compound, space group, case, functional, result
Sc4IrNi2(0001) surface, "R-3m, rhombohedral", 21.5 Å slab, r²SCAN, nearest-neighbor distance averaged over all atoms 2.689 Å; slab thickness d between the centres of the outermost atoms 19.90 Å; closest atom–atom distance 2.653 Å
Zn2InAl2(100) surface, "I4/mmm, tetragonal", 7.9 Å slab, r²SCAN, nearest-neighbor distance averaged over all atoms 2.603 Å; slab thickness d between the centres of the outermost atoms 5.964 Å; closest atom–atom distance 2.404 Å
HfCoSi(100) surface, "P4/nmm, tetragonal", 5.5 Å slab, r²SCAN, nearest-neighbor distance averaged over all atoms 2.408 Å; slab thickness d between the centres of the outermost atoms 3.839 Å; closest atom–atom distance 2.234 Å
WIrRh, -, "(010) film, about 9 Å thick (on the ordered crystal's own axes), with Ru for the outermost Ir", GGA-PBEsol, nearest-neighbor distance averaged over all atoms 2.587 Å; thickness excluding van der Waals radii 6.443 Å; substituent–host nearest-neighbor distance in the film 2.572 Å